Within LAK on r2SCAN geometries, a Zn atom (bonded to 4 O; to 3 O without the defect; 3.18 Å from the defect) at an O vacancy holding one H (charge +1; as H on metal; the missing O was bonded to 1 In and 2 Ga; nearest metals In at 2.0 Å, Ga at 2.7 Å, Ga at 2.9 Å, Zn at 3.2 Å and Zn at 3.3 Å) in low-density amorphous InGaZnO₄ (4.75 g/cm³) (remark: such values missed their lab check; a learned potential made the glass; includes a lasting rearrangement of the glass) is found to have a ⁶⁷Zn quadrupole coupling constant (C_Q) of 32.8 MHz.
Interstitial B in α-quartz SiO2 (P3221) (charge +2, spin 1/2, about C1 symmetry, nucleus: Si with 4 O at 1.56 to 1.71 Å and 1 B at 2.33 Å, 2.33 Å from the atom with the most spin) was studied in DD-PBE0 on HSE06 geometries (remark: this charge is never the stable one), where its integrated spin magnetization in the atom's Voronoi volume equals 0.003 electrons.